* tetragonal Zr-Au-In compound Zr<sub>4</sub>AuIn<sub>3</sub> (space group P4/mmm), Hf replacing Zr (Hf<sub>Zr</sub>) (next to 8 In and 4 Zr), 1-in-16 replacement: DFT-PBEsol density of states within about 0.4 eV of the Fermi energy 0.669 states/eV per atom